DFT results

| Compound | Space group | System | Theory | Remark | Result |
|---|---|---|---|---|---|
| isolated system of one neutral neon atom and one neutral phosphorus atom | - | state: lowest found, energy reference: free atoms | scalar-relativistic r²SCAN | not checked against measurements | E$_{int}$ at R = 1.4 Å 6.803 eV; E$_{int}$ at R = 1.5 Å 5.132 eV; E$_{int}$ at R = 1.6 Å 4.043 eV; E$_{int}$ at R = 1.8 Å 2.801 eV; E$_{int}$ at R = 2 Å 1.548 eV; E$_{int}$ at R = 2.2 Å 0.825 eV |
| cyclo[CH$_{2}$CH$_{2}$CH$_{2}$CHCHCH] on Ru/Si-terminated CsCl-type RuSi(110) | - | - | rev-vdW-DF2 | - | shortest C-Ru distance (adsorbate C, surface Ru) 2.24 Å; longest C-C bond length in the adsorbate 1.53 Å |
| amorphous In-Ga-Zn oxide (In:Ga:Zn = 1:3:2) | - | O atom (bonded to 1 Ga and 2 Zn; 3.04 Å from the defect) at an O vacancy holding one H (charge -1; as H on metal; the missing O was bonded to 3 Ga; nearest metals Ga at 1.4 Å, In at 2.1 Å, Zn at 2.4 Å, Ga at 3.3 Å and Ga at 3.4 Å) | HSE06 on r²SCAN geometries | such values missed their lab check; a learned potential made the glass; metals trap two of the electrons, and in HSE06 such forms are almost never as stable as charge +1 | C_Q(¹⁷O) 5.40 MHz |
| indium (In) | No. 139 | (100) cleavage, body-centred tetragonal structure, cut between atomic planes 1.61 Å apart | DFT-r2SCAN | in r2SCAN the structure is unstable, or nearly so, even before it's strained | unrelaxed separation energy at an opening displacement of 1.05 Å 0.339 J m⁻²; unrelaxed separation energy at an opening displacement of 1.4 Å 0.454 J m⁻²; unrelaxed separation energy at an opening displacement of 1.9 Å 0.582 J m⁻²; unrelaxed separation energy at an opening displacement of 2.6 Å 0.696 J m⁻²; unrelaxed separation energy at an opening displacement of 3.6 Å 0.766 J m⁻²; unrelaxed cleavage energy at full separation 0.795 J m⁻² |
| Pca2_1 HfO$_{2}$ (010) slab in vacuum (6 cation layers) | - | polar axis [001], HCl-covered surfaces (2 HCl/26 Å² each) | HSE06 on r²SCAN+rVV10 geometries | not checked against measurements; sensitive to the arrangement of H; the k-mesh can miss a band edge | electron affinity measured from the bulk E$_{C}$ to the mean of the two surface vacuum levels 3.37 eV |
| 4H-SiC | P63mc | N on C's site next to O on C's site, 4H polytype, charge +1, on the C site with 4 Si at 1.89 Å, atom: O with 3 Si at 1.79 to 1.83 Å, part of the defect | r²SCAN ΔSCF | such values missed their lab check | O 1s core-level shift with respect to O_C in the +2 charge state -1.13 eV; O 1s initial-state CLS vs. O_C (q = +2) -1.63 eV; final-state component of the O 1s CLS (vs. O_C with q = +2) 0.50 eV |
| O⁻ + Zr(OH)$_{2}$⁺ ion-pair channel of gas-phase ZrO(OH)$_{2}$ under electron impact | - | - | r²SCAN-D4//ωB97X-D3(BJ) | not checked against measurements | thermodynamic threshold (T = 0 K) 12.11 eV |
| gas-phase dissociative ionization e⁻ + Si(nPr)F3 → SiF3 + nPr⁺ (rearranged) + 2 e⁻ | - | - | CCSD(T)//ωB97X-D3(BJ) | not checked against measurements | thermodynamic threshold (T = 0 K) 11.51 eV |
| non-crystalline SiO$_{2}$ with 4.1 surface OH groups per square nanometer | - | reaction [C2H3O2]* + Ti(NMe2)4 → NMe2* + [C2H3O2]Ti(NMe2)3 (Ti(NMe2)4 = tetrakis(dimethylamido)titanium) at a full inhibitor layer of acetic acid (bound by AcOH + OH* → C2H3O2* + H2O; 3.4 per nm²), less one molecule per cell,, 1.45 nm² periodic slab model | rev-vdW-DF2//r²SCAN+rVV10 | not checked against measurements; one patch of a glass that a learned potential made; the slab has a lower form | energy of the adsorbed products relative to the separated reactants -1.19 eV |
| one extra Na atom in 7% F fluorosilicate glass (SiOF) | - | E$_{F}$ = E$_{g}$/2 above the VBM | r²SCAN+rVV10 on r²SCAN geometries | not checked against measurements; the glass is a bond-switching model | stable charge state q 1 e |
| distorted cubic TaN(100) without adsorbates | - | O atom (bonded to O, and to Ta of the surface; one of 2 alike) of intact adsorbed O2, adsorbate coverage of 0.65 per nm² | PBEsol ΔSCF on r²SCAN+rVV10 geometries | not checked against measurements; the thin slab distorts; the surface is metastable, as it has a lower form; the slab is probably too thin, so it may be 0.4 eV off; at best metastable, as a reacted form is lower | ΔBE(O 1s) vs. O bonded to 2 H in gas-phase H$_{2}$O, after adding the work function Φ of the adsorbate-free surface -5.41 eV |
| body-centered cubic niobium metal | - | vacancy-mediated Ge diffusion on the Nb sublattice, path: the lowest for long-range travel | DFT-PBEsol | an unconfirmed saddle; this method missed its lab check | migration volume (positive if pressure raises the barrier) 2.0 Å³ |
| CH$_{3}$CH$_{2}$CH$_{2}$CH$_{3}$* dissociation to CH$_{3}$CH$_{2}$CH$_{2}$CH$_{2}$* + H* at the (10$\bar{1}$5) surface of ruthenium | - | - | harmonic transition-state theory on RPBE//rev-vdW-DF2 | the reactant is unbound in this method, so this means little | log10 k$_{fwd}$ (s⁻¹) at 200 °C 6.1; log10 k$_{fwd}$ (s⁻¹) at 300 °C 7.1; log10 k$_{fwd}$ (s⁻¹) at 400 °C 7.9 |
| reaction SiF* + H* → HF* + Si* on Si-terminated MnP-type RhSi(011) (axes b < a < c) | - | - | rev-vdW-DF2 | this method missed its lab check | reaction barrier referenced to the separately adsorbed reactants 1.82 eV |
| 6-atom rhodium cluster supported on monolayer PtSe$_{2}$ in the 1T phase | - | prior to any reaction with the substrate | DFT-PBEsol | the same calculation in r2SCAN+rVV10 missed its lab check; rests on an intact structure that is metastable against reacting with the surface; the flat form isn't level | energy of the heaped or upright form less the flat-lying form -0.79 eV |
| a-InGaZnO$_{4}$ at a low density of 5.24 g/cm³ | - | O atom (bonded to 2 Ga and 1 Zn at 1.83 to 1.96 Å), undefected host, quenched structure no. 1 | r²SCAN with semicore states | such values missed their lab check; a learned potential made the glass | C_Q(¹⁷O) 5.14 MHz |
| rock-salt ZnO doped with 8.33 at.% Sr (cation basis) | - | 0 GPa, Zn$_{44}$Sr$_{4}$O$_{48}$ quasirandom supercell, single configuration | HSE06 on r²SCAN+rVV10 geometries | the same calculation in r2SCAN+rVV10 missed its lab check | energy relative to the wurtzite phase 254.6 meV per formula unit |
| the gas-phase dissociation TaF5(OH2) → TaF5 + H2O | - | - | r²SCAN-D4//ωB97X-D3(BJ) | not checked against measurements | ΔE$_{diss}$(0 K) 0.89 eV |
| uncovered Rh(111) surface | - | reaction BCl3 → BCl2* + Cl* (dissociative adsorption), 0.99 nm² simulation cell | rev-vdW-DF2//r²SCAN+rVV10 | r2SCAN+rVV10 missed its lab check on barriers; its electronic state is in doubt; r2SCAN+rVV10's magnetism here may be an artefact | activation energy from the adsorbed state 0.07 eV; energy of the transition state above the separated reactants -1.32 eV; reverse barrier height E$_{b}$,rev 0.75 eV |
| gaseous Hf(OMe)3(SMe) | - | name: (methanethiolato)trimethoxohafnium | binary-encounter-Bethe (BEB) theory on Hartree-Fock orbitals with an ωB97M-V threshold | not checked against measurements; Hartree-Fock's electronic state may differ from DFT's | total electron-impact ionization cross section Q$_{ion}$(70 eV) 23.0 Å²; total electron-impact ionization cross section Q$_{ion}$(100 eV) 22.6 Å²; total electron-impact ionization cross section Q$_{ion}$(200 eV) 18.3 Å²; total electron-impact ionization cross section Q$_{ion}$(500 eV) 10.9 Å²; total electron-impact ionization cross section Q$_{ion}$(1000 eV) 6.67 Å² |
| aqueous conversion of [Ti(C3H4O3)(OH)2(H2O)2] (distorted octahedral, singlet, ligand bound by 1 alcohol O and 1 carboxyl O) to [Ti(C3H5O3)(OH)3] (trigonal bipyramidal, singlet, ligand bound by 1 alcohol OH and 1 carboxyl O, protonated at coordinated alcohol O) | - | balanced by liquid water; ligand, in any protonation state: L-lactate | r²SCAN-D4/SMD//B3LYP-D4 with no outer waters | not checked against measurements | ΔG°(25 °C) 14.6 kJ mol⁻¹ |
| Ru(EtCp)2 adsorbed on bare NiAl(110) | - | coverage 1.08 per nm², intact | r²SCAN+rVV10 | this method missed its lab check | ΔE$_{ads}$ (negative means binding) -0.95 eV |
| zincite (zinc(II) oxide) | - | H–N defect pair ($\mathrm{H_{i}}$–$\mathrm{N_{O}}$), charge +1, spin 1/2, about Cs symmetry, nucleus: N with 1 H at 1.03 Å and 3 Zn at 1.98 to 2.30 Å, part of the defect and with the most spin | DFT-HSE06 | - | smallest-magnitude principal value of the ¹⁴N hyperfine tensor -8.81 MHz; intermediate-magnitude principal value of the ¹⁴N hyperfine tensor -9.98 MHz; principal ¹⁴N hyperfine coupling constant of largest magnitude 99.2 MHz; core-polarization contribution to the ¹⁴N isotropic hyperfine coupling constant -36.4 MHz |
| free-standing 2H-MoS$_{2}$ monolayer with Ni at the S site | - | - | DFT-HSE06 | such sites, shapes and spins missed their lab check | overall spin moment when the charge is +1 1 Bohr magnetons; Ni–Mo bond length to the nearest neighbor (q = +1) 2.63 Å; Bader (QTAIM) charge of the Ni atom, q = +1 0.26 e; Ni–Mo bond length to the nearest neighbor (q = 0) 2.54 Å; Bader (QTAIM) charge of the Ni atom, q = 0 0.15 e; Ni–Mo bond length to the nearest neighbor (q = -1) 2.53 Å |